Simulation summary

1. nickel monosilicide (NiSi) (Pnma, No. 62), vacancy-assisted rhodium migration, starting from Rh on Si's site and a vacancy of Si, whose lowest pair has Rh moved to Ni's site, axes b < a < c: RPBE on r2SCAN geometries (remark: the same calculation in r2SCAN missed its lab check; may not be converged with the cell's size; an upper bound) activation energy of diffusion at a fixed vacancy concentration 0.71 eV
2. P_Se-substituted γ-InSe (R3m) at an P fraction of 2% on the Se site, 3.4×10²⁰ cm⁻³, bulk layered crystal, periodic array of neutral dopants, site beside 3 In (in its layer's lower half, along z), at the undoped r2SCAN+rVV10 lattice, site symmetry 3m, no spin-orbit coupling: LAK on r2SCAN+rVV10 geometries (remark: not checked against measurements; another form is close in energy, and other methods may prefer it) number of free holes per dopant 1
3. titanium carbosilicide (Ti₃SiC₂) (P6₃/mmc, No. 194), vacancy-assisted potassium migration, on Si's site, paired with a vacancy of Si: optB86b-vdW on r2SCAN geometries (remark: not checked against measurements) solute-vacancy binding energy (positive if they attract) -0.04 eV
4. monoclinic gallia, Cd_Ga, charge 0, spin 1/2, on the Ga site with 6 O at a mean 2.00 Å, about C1 symmetry, nucleus: O with 2 Ga at 1.80 to 1.81 Å and 1 Cd at 2.11 Å, 3.19 Å from the atom with the most spin: r2SCAN on HSE06 geometries (remark: in a test radical the isotropic part was over 25% off the all-electron value) isotropic ¹⁷O hyperfine coupling a -8.47 MHz, axial ¹⁷O hyperfine coupling b (A∥ = a + 2b) -6.98 MHz
5. wz-ZnO with a cation-site Cd concentration of 8.33%, (0001) film at +3% biaxial strain, one quasi-random Zn44Cd4O48 cell, uniform polarization reversal through the layered hexagonal structure: DFT (r2SCAN) (remark: not checked against measurements) switching barrier 112.0 meV per formula unit, energy of the reversed state relative to the start, with the dopants left in place 0.0 meV per formula unit, spontaneous polarization (half the charge switched along c) 69.8 μC/cm²
6. C interstitial near the amorphous Al₂O₃/amorphous InGaZn₄O₇ interface, 3.5 Å into the amorphous InGaZn4O7 from interface 2, bonded to 3 O at charge +4, bonded to 1 In + 2 O at charge +2: hybrid DFT (HSE06) (remark: one site in one model; the glass itself may hold the carrier; includes a wider rearrangement of the stack; not converged with the cell's size; this method missed its lab check; includes rebonding) mass-weighted displacement ΔQ between the charge states (+4/+2) 15.6 amu^½ Å
7. Ru (P63/mmc), cleavage through a sheet of Pt on Ru sites in the (0001) plane, 3.95 Pt per nm² or 1 per 4 primitive cells of the plane, neutral cell, cut between atomic planes 2.13 Å apart: PBEsol on rescaled r2SCAN geometries (remark: not checked against measurements) change in the rigid work of separation per Pt atom (from the pure crystal's) -0.86 eV, peak traction (in rigid separation, estimated at r2SCAN's peak opening) 39.9 GPa, relative change in the peak traction (from the pure crystal's, estimated at r2SCAN's peak opening) -5.2 %
8. N on Si's site near the interface of SiO2 on Si(001), 1.5 Å into the Si from interface 2, at a site bonded to 2 O + 2 Si: hybrid DFT (HSE06) (remark: one site in one model; one charge is only metastable; includes a wider rearrangement of the stack; its rebonding leaves an atom further out short of a bond; this method missed its lab check) transition level above valence band of Si (+1/0) -0.07 eV, transition level below conduction band of Si (+1/0) 1.20 eV, transition level above valence band of amorphous SiO2 (+1/0) 3.78 eV, transition level below conduction band of amorphous SiO2 (+1/0) 3.69 eV
9. reactant complex of the gas-phase oxidative addition Rh(EtCp) + H2S → RhH(EtCp)(SH), triplet: ωB97X-D3(BJ) S-H distance (bond that the reaction breaks) 1.35 Å, S-H Mayer bond order (bond that the reaction breaks) 0.94, Rh-S distance (bond that the reaction forms) 2.32 Å, Rh-S Mayer bond order (bond that the reaction forms) 0.63, Rh-H distance (bond that the reaction forms) 3.01 Å, Rh-H Mayer bond order (bond that the reaction forms) 0.00
10. initially bare Cu(111), then modified (added O: 6.1 per nm²), recoil ejection of Cu from the surface, kick along the outward normal to the Cu atom, which has 9 Cu-Cu and 1 Cu-O bonds to the surface and lies 1.13 Å below the highest atom, 0.66 nm² cell at 0 K, one trajectory after a recoil of 7.139 eV: r2SCAN molecular dynamics magnetic moment within the Cu's atomic spheres (at 12.89 fs) 0.00 μB, magnetic moment within the Cu's atomic spheres (at 23.27 fs) 0.00 μB, magnetic moment within the Cu's atomic spheres (at 36.31 fs) 0.00 μB, magnetic moment within the Cu's atomic spheres (at 47.91 fs) 0.00 μB, magnetic moment within the Cu's atomic spheres (at 63.17 fs) 0.00 μB, magnetic moment within the Cu's atomic spheres (at 80.34 fs) 0.00 μB
11. zero-bias MIM junction of FE ZrO₂(001) (Pca2_1) with Ag(111) on both sides, 8 cation planes thick, fcc Ag strained to fit the film, abrupt single-domain model, polarization counted from cubic fluorite: LDA on r2SCAN+rVV10 geometries (remark: the same calculation in r2SCAN+rVV10 missed its lab check; the electrode is strained by up to 5.3%; includes any change in the interface's bonding) change in the electron barrier on polarization switching (pointing away from the electrode minus toward it) 0.07 eV
12. an As dangling bond (backed by one Al, one Ga and one In) near the interface of Al2O3 on As-terminated In0.5Ga0.5As(001), 1.1 Å into the In0.5Ga0.5As from interface 1, the upper As-terminated (001) face of In0.5Ga0.5As against Al2O3, total charge 0, reaction: among the atoms of As• + NH3, a step that breaks As-As and N-H and forms As-H and As-N: r2SCAN+rVV10 (remark: one path at one site in one model; a more direct path may be much lower; not checked against measurements) forward barrier 1.11 eV, reverse barrier 0.40 eV